Computed values

second transition state in the aqueous oxidation of the Si-C bond of Si(OH)2F-CH2SiH3 (a cluster model of SiC or SiCO) by peracetic acid, 3 further explicit waters, etchant at 1 mol/L, multistep oxidation; at this point: C-O forms, Si-C breaks, O-O breaks and H transfer
functional: ωB97M-V/SMD//B3LYP-D4
remark: probably too high, as this functional overestimates saddles with a long O-O bond
WBI of the Si–C bond to the leaving group: 0.48
IAO charge on the central Si atom: 1.90 e
IAO partial charge of the leaving carbon atom: -0.97 e

first transition state in the aqueous cleavage of the Si-C bond of SiF3-CH2F (a cluster model of a low-k film, as made or after a plasma) by acid hydrolysis with H3O⁺, 3 further explicit waters, etchant at 1 mol/L, associative path; at this point: Si-O forms and H transfer
functional: ωB97M-V/SMD//B3LYP-D4
WBI of the Si–C bond to the leaving group: 0.79
IAO charge on the central Si atom: 1.97 e
IAO partial charge of the leaving carbon atom: -0.38 e
WBI(Si–O, forming): 0.15

first intermediate in the aqueous cleavage of the Si-C bond of SiF3-CH2CH2SiH3 (a cluster model of SiC or SiCO) by HF2⁻, 3 further explicit waters, etchant at 1 mol/L, associative path; at this point: adduct
functional: ωB97M-V/SMD//B3LYP-D4
WBI of the Si–C bond to the leaving group: 0.75
IAO charge on the central Si atom: 1.96 e
IAO partial charge of the leaving carbon atom: -0.74 e

first TS for cleaving the Si-C bond of an organosilicate low-k cluster, Si(OH)2F-CH3, by aqueous H3PO4, 3 further explicit waters, etchant at 1 mol/L, associative path; at this point: Si-O forms
functional: ωB97M-V/SMD//B3LYP-D4
WBI of the Si–C bond to the leaving group: 0.82
IAO charge on the central Si atom: 1.86 e
IAO partial charge of the leaving carbon atom: -0.93 e
WBI(Si–O, forming): 0.20

intermediate in the aqueous oxidation of the Si-C bond of Si(OSiH3)2(OH)-CH3 (a cluster model of a low-k organosilicate) by HO2⁻, 3 further explicit waters, etchant at 1 mol/L, multistep oxidation; at this point: adduct
functional: ωB97M-V/SMD//B3LYP-D4
WBI of the Si–C bond to the leaving group: 0.76
IAO charge on the central Si atom: 1.76 e
IAO partial charge of the leaving carbon atom: -0.91 e